DFT results

r²SCAN+rVV10 run on tetragonal LiO3 in P4_2nm finished: magnetization M = 0.0 Bohr magnetons per atom